{"compound": "In₅NP₂As₂", "space_group": "R3m", "system": "-0.8% isotropic strain within the (0001) plane", "method": "MACE-MPA-0 (machine-learned potential)", "remark": "without LO-TO splitting", "highest zone-center phonon frequency [cm⁻¹]": 513}
{"compound": "LaCu₂BiO₂Se₂", "space_group": "P4mm", "system": "biaxially strained by +1.5% in the (100) plane, cell otherwise fixed", "method": "r2SCAN+D3(BJ)", "calculated band gap [eV]": 0.4}
{"compound": "BaSrNBr", "space_group": "R3m", "method": "vdW-DF", "remark": "without LO-TO splitting", "highest zone-center phonon frequency [cm⁻¹]": 357}
{"compound": "InB₃N₄", "space_group": "P4̄3m", "system": "pressurized to 12 GPa", "method": "LAK", "volume [Å³ per atom]": 8}
{"compound": "MgBe₂Zn₂Se₅", "space_group": "R3m", "method": "PET-OMAD-S (machine-learned potential)", "volume [Å³ per atom]": 21}
{"compound": "Ba₂HfZrO₆", "space_group": "P4/mmm", "system": "-2.4% isotropic strain within the (001) plane", "method": "mBJ", "calculated smallest direct gap [eV]": 4.519}
{"compound": "Ar", "space_group": "Pm3̄n", "system": "pressurized to 6 GPa", "method": "vdW-DF2", "remark": "doubtful: the pseudopotential, basis or grid may have caused an error", "lowest optical phonon at the zone centre (negative if imaginary) [cm⁻¹]": -38.91}
{"compound": "Nb3B4", "space_group": "Immm", "method": "r2SCAN", "formation energy [eV per atom]": -0.8}
{"compound": "La2Ir2Ni", "space_group": "Immm", "method": "PBEsol", "density of states within about 0.2 eV of the Fermi level [states/eV per atom]": 0.511, "shear modulus (Hill average) [GPa]": 26.58, "Young's modulus (Hill average) [GPa]": 74.44, "Drude plasma energy (mean over directions) [eV]": 3.091, "resistivity times mean free path, ρλ (mean over directions) [10⁻¹⁶ Ω m²]": 22.66, "Poisson's ratio (Hill average)": 0.400}
{"compound": "Zr2Fe2Al", "space_group": "Immm", "system": "-3% uniaxial strain along [100]", "method": "v2-sregTM", "density of states within about 0.2 eV of the Fermi level [states/eV per atom]": 0.740}
{"compound": "ScPtAgIn", "space_group": "F4̄3m", "method": "r2SCAN", "lowest optical phonon at the zone centre (negative if imaginary) [cm⁻¹]": 74.82, "electrons' mean free path at 300 K [nm]": 5.579}
{"compound": "AgInSnTeSe₃", "space_group": "P1", "method": "HSE06", "calculated band gap [eV]": 1.5}
{"compound": "KLiS", "space_group": "P4/nmm", "method": "WC", "remark": "doubtful", "hole mass (harmonic mean over directions) [m_e]": 1.103}
{"compound": "In₂Si₂S₃O₃", "space_group": "P1", "system": "uniaxial [001] strain of +1%", "method": "r2SCAN", "volume [Å³ per atom]": 17}
{"compound": "AlIn₂GaO₆", "space_group": "P6̄m2", "system": "in the unit cell of ScIn₂GaO₆", "method": "WC", "calculated band gap [eV]": 1.2}
{"compound": "Zr₂SiAsTe₂", "space_group": "P4̄m2", "system": "in the unit cell of Zr₂GeAsTe₂", "method": "HSE06+D3(BJ)", "remark": "without LO-TO splitting", "highest zone-center phonon frequency [cm⁻¹]": 344}
{"compound": "PbCdSn₂TeSe₃", "space_group": "Pmmm", "method": "PBEsol", "longitudinal speed of sound in a polycrystal [km/s]": 3.562, "transverse speed of sound in a polycrystal [km/s]": 1.910, "elastic Debye temperature [K]": 211.9}
{"compound": "Sr2Lu2Cu2SeS5", "space_group": "Cm", "method": "HSE06", "highest zone-centre vibration of the computed cell [cm⁻¹]": 297.8, "energy of mixing from SrLuCuSe3 and SrLuCuS3 in the Cmcm structure [meV/atom]": -1.621}
{"compound": "Na₅CuO₄", "space_group": "C2/m", "method": "r2SCAN-L", "formation energy [eV per atom]": -1.3}
{"compound": "ZnCd4SSe4", "space_group": "Imm2", "method": "DD-RSH-CAM", "calculated smallest direct gap [eV]": 1.762}
{"compound": "Ba₂LaTaO₆", "space_group": "R3̄", "system": "+2.4% isotropic strain within the (101̄0) plane", "method": "MACE-MPA-0 (machine-learned potential)", "remark": "without LO-TO splitting", "highest zone-center phonon frequency [cm⁻¹]": 722}
{"compound": "Hf2AuC", "space_group": "R3m", "method": "HSE06", "density of states within about 0.2 eV of the Fermi level [states/eV per atom]": 0.812, "mean Fermi velocity [10⁵ m/s]": 3.106}
{"compound": "CsRbNa2Ti2O6", "space_group": "Amm2", "system": "+3.6% uniaxial strain along [100], other dimensions held", "method": "PBEsol", "remark": "without LO-TO splitting", "highest zone-center phonon frequency [cm⁻¹]": 797}
{"compound": "Y₃BiO₄Se₂", "space_group": "Amm2", "method": "HSE06", "calculated band gap [eV]": 2.5}
{"compound": "TiRhAg₂Al₈", "space_group": "P422", "method": "PET-OMat-S (machine-learned potential)", "lowest optical phonon at the zone centre (negative if imaginary) [cm⁻¹]": -62.45}
{"compound": "Ga3Al2N4P", "space_group": "Cm", "method": "TASK", "mean electron effective mass [electron masses]": 0.24}
{"compound": "SrCaSF₂", "space_group": "I4mm", "system": "(1+1) SL", "method": "r2SCAN+D4", "remark": "doubtful", "hole mass (harmonic mean over directions) [m_e]": 1.023}
{"compound": "NaVOBr₃Cl", "space_group": "P1", "method": "r2SCAN+rVV10", "remark": "doubtful: two programs disagree under rVV10", "lattice constant a [Å]": 3.830, "lattice constant c [Å]": 6.926}
{"compound": "KTaF6", "space_group": "Fm-3m", "method": "PBEsol", "static dielectric constant": 4}
{"compound": "SrCdBiF", "space_group": "P4/nmm", "system": "uniaxial [110] strain of +1%", "method": "r2SCAN", "volume [Å³ per atom]": 25}
{"compound": "BeHg3TeS3", "space_group": "R3m", "method": "PET-OMat-S (machine-learned potential)", "transverse speed of sound in a polycrystal [km/s]": 1.634, "elastic Debye temperature [K]": 184.8}
{"compound": "HfV₃Si₂C₆", "space_group": "P3m1", "method": "r2SCAN", "density of states within about 0.4 eV of the Fermi level [states/eV per atom]": 0.471}